Crystal & Symmetry & Case & Method & Energy to exchange two nearby atoms [eV] \\
\hline
CoTi2O2(PO4)2 & P2_1/c & Co_Ti–Ti_Co double antisite, charge: 0 & r2SCAN+U & 1.70 \\